r2SCAN+rVV10 run on Y4RuCu3 (space group P4/mmm) finished: volume = 20.2 Å³ per atom
PET-OMat-S (machine-learned potential) run on AgSn2Sb (space group R-3m) finished: volume = 27.0 Å³ per atom
DFT-r2SCAN run on Cs2NaNbSe4 (space group I-42m) finished: volume = 35.6 Å³ per atom
N12 run on BaTiIrIn (space group F-43m) finished: volume = 20.9 Å³ per atom
DFT-HSE06 run on Pt2FePd5 (space group I4/mmm) finished: volume = 14.8 Å³ per atom
DFT-PBEsol run on HfZr2Rh6Ga3 (space group Immm) finished: volume = 15.2 Å³ per atom
r2SCANh run on CuAgB2S4 (space group I-4), (100) biaxial strain, ε = +1.2% finished: volume = 15.3 Å³ per atom
r2SCAN+SOC run on Cu6SnWSe4S4 (space group Imm2), (010) biaxial strain, ε = +1.6% finished: volume = 21.4 Å³ per atom
SevenNet-l3i5 (machine-learned potential) run on antiperovskite tetracobalt nitride, (001) biaxial strain, ε = +0.8% finished: volume = 10.4 Å³ per atom
BEEF-vdW run on Mg3ZnO4 (space group P-6m2) finished: volume = 11.6 Å³ per atom
DFT-r2SCAN run on TaMo4CN4 (space group P3m1) finished: volume = 10.3 Å³ per atom
DFT-r2SCAN run on CuAl4GaO8 (space group R3m) finished: volume = 9.4 Å³ per atom